formula & symmetry & case & method & work function φ [eV] \\
\hline
YNi2B2C (100) & I4/mmm & t_film = 7.0 Å & DFT (PBE) & 4.08 \\